Formula & Space group & Case & experiment & Functional & Remark & Result \\
\hline
trigonal indium(III) selenide (In₂Se₃) & No. 164 & - & In2Se3 (hexagonal): formation enthalpy = -326.4 kJ/mol (298 K) & r²SCAN+rVV10 & - & ΔHf -0.7 eV/atom \\
β-NaFeO2-type cadmium germanium nitride & - & - & - & r²SCANh, of the electrons alone, at long wavelengths & - & optical anisotropy Δn 0.037; refr. index 2.383 \\
monoclinic hafnia (HfO₂) & No. 12 & (001) slab & - & r2SCAN & - & ionisation energy 6.8 eV \\
tetragonal magnesium nickel oxide (MgNiO₂) & No. 141 & temperature: 300 & - & r²SCAN+U & without scattering by spins & lattice thermal conductivity along the most conductive direction at 300 K (BTE, r2SCAN+U) 38.76 W/(m K); average lattice thermal conductivity of the isotopically pure crystal at 300 K (BTE, r2SCAN+U) 38.74 W/(m K); lattice thermal conductivity along the a axis at 300 K from the Boltzmann transport equation with r2SCAN+U 38.76 W/(m K); b-axis κL at 300 K from the phonon BTE with r2SCAN+U 38.76 W/(m K); κL along c at 300 K (r2SCAN+U, phonon BTE) 35.40 W/(m K) \\
trigonal lanthanum mercury oxide (La₂HgO₄) & No. 164 & temperature: 300 & - & r2SCAN & - & maximum directional lattice thermal conductivity at 300 K from the Boltzmann transport equation with r2SCAN 6.55 W/(m K); lattice contribution to the thermal conductivity at 300 K (directional average, single isotope per element, r2SCAN + BTE) 6.19 W/(m K); r2SCAN BTE 4ph share of heat-carrying phonon scattering at T = 300 K 5.9 %; cutoff MFP giving half of the total lattice thermal conductivity at 300 K by the BTE with the r2SCAN meta-GGA 85.0 nm; r2SCAN phonon thermal conductivity in the a direction at 300 K from Boltzmann transport theory 6.55 W/(m K); component of the lattice thermal conductivity tensor along b at 300 K (DFT-r2SCAN, BTE) 6.55 W/(m K) \\
TlTmTe2 & R-3m & - & - & HSE06 & 4f levels left out & computed direct band gap 2.07 eV; computed band gap in the presence of spin-orbit coupling 0.85 eV \\
orthorhombic indium fluoride (InF₃) & No. 62 & - & - & r2SCAN & - & net magnetic moment μ 0.0 μB/atom \\
trigonal Pb₂GeTeSe₂ & No. 156 & - & - & r²SCAN+rVV10 & - & computed VBM–CBM gap 0.7 eV \\
Li4MoO5 & Cc & - & - & r²SCAN+U & - & computed direct band gap 3.04 eV \\
cubic strontium gallium silicide (Sr₄Ga₁₁Si₁₂) & No. 223 & element: Sr & - & a learned potential, harmonic, on a structure that the potential relaxed and DFT didn't & - & lowest zone-center optical phonon frequency (MLIP, imaginary shown as negative) 28 cm^-1; MLIP highest zone-center phonon frequency without the non-analytical correction 422 cm^-1; lowest vibrational wavenumber among modes that double the unit cell (machine-learned force field, negative when imaginary) 22 cm^-1; most negative phonon frequency (MLIP, 0 if no imaginary modes) 0 cm^-1; highest phonon frequency from a machine-learned interatomic potential 423 cm^-1; first moment of the normalised phonon DOS from a machine-learned potential 190 cm^-1 \\
Al3Se4 & R-3m & - & - & r²SCAN+rVV10, from the optical spectrum & - & intraband plasma energy ħω_p 3.45 eV \\
monoclinic Cs₃Sc(BO₃)₂ & No. 4 & (102) slab & - & r2SCAN & - & specific surface energy 0.3 J m-2 \\